Task: estimate the HSE06+BSE result for trigonal ordered Sc0.5Ga0.25Al0.25N (P3m1).
Answer: n at 589 nm including e–h interaction 2.507

In experiments on unstrained AlN (wurtzite, P63mc), the refractive index is 2.2 (300 K).
Task: estimate the HSE06+BSE result for AlN (-1% uniaxial strain along [0001]).
Answer: n at 589 nm including e–h interaction 2.222